First-principles data

Within rev-vdW-DF2, a neutral Pt interstitial in SrPt4ZnSb (P-1, No. 2) (vs. pure elements, 42 atoms/cell) (remark: doubtful: it includes the strain energy of another functional's geometry) is found to have an E_form of 2.96 eV. Within LDA, a neutral S-on-Hg antisite in HgIn2S4 (Fd-3m) (28-atom cell, from the pure elements) (remark: doubtful: it includes the strain energy of another functional's geometry) is found to have an E_form of 1.70 eV. Within HSE06, a neutral Os interstitial in PbOsO3 (I4_1/amd, No. 141) (vs. pure elements, 40 atoms/cell) (remark: doubtful: it includes the strain energy of another functional's geometry) is found to have an E_form of 4.03 eV. A neutral Zn-on-Ga antisite in RuPdZnGa (F-43m) (32-atom cell, from the pure elements) was studied in PET-OMat-S (machine-learned potential), where its E_form equals 0.58 eV. Neutral Cu in an interstitial position in Ag2AuGaF6 (C2/m, No. 12) (vs. pure elements, 30 atoms/cell) was studied in r²SCAN, where its E_form equals 1.15 eV. A neutral Sr-on-Ca antisite in Sr3Ca2Sb3 (P63/mcm) (32-atom cell, from the pure elements) was studied in r2SCAN-L (remark: doubtful: it includes the strain energy of another functional's geometry), where its E_form equals -0.08 eV. Within r²SCAN, a neutral P-on-Pd antisite in BaPd4SnP2 (P4/mmm) (32-atom cell, from the pure elements) is found to have an E_form of 0.90 eV. Within HSE06, a neutral Rh vacancy (8-fold site) in Y3ZrRh4 (P4/mmm, No. 123) (vs. pure elements, 32 atoms/cell) (remark: doubtful: it includes the strain energy of another functional's geometry) is found to have an E_form of 2.02 eV. A neutral La interstitial in La3Pt4Ge4 (Immm, No. 71) (vs. pure elements, 33 atoms/cell) was studied in r²SCAN, where its E_form equals 2.79 eV. A neutral O vacancy in CrOF3 (P4_1, No. 76) (vs. pure elements, 40 atoms/cell) was studied in LDA (remark: doubtful: it includes the strain energy of another functional's geometry), where its E_form equals 2.54 eV. Within PBEsol, a neutral Mg antisite on the Ge site in Mg2ScGe (P4/mmm, No. 123) (vs. pure elements, 32 atoms/cell) is found to have an E_form of 1.66 eV. A neutral Cs vacancy in CsBiSTe (R3m, No. 160) (vs. pure elements, 28 atoms/cell) was studied in vdW-DF2, where its E_form equals 3.04 eV. A neutral Cu antisite on the Te site (next to 3 Cu and 1 W) in Cu6NbWTe8 (P-4m2, No. 115) (vs. pure elements, 32 atoms/cell) was studied in PBEsol, where its E_form equals 2.73 eV. Within r2SCAN+D3(BJ), a neutral La vacancy in La2PbI2 (R-3m, No. 166) (vs. pure elements, 35 atoms/cell) is found to have an E_form of 4.44 eV. Within r²SCAN, a neutral H vacancy (1-fold site) in KH3Cu2P2O8F2 (C2/m) (36-atom cell, from the pure elements) is found to have an E_form of 1.95 eV. A neutral Au vacancy in Mg4RhAu2Ag (R-3m) (32-atom cell, from the pure elements) was studied in PBEsol, where its E_form equals 1.66 eV.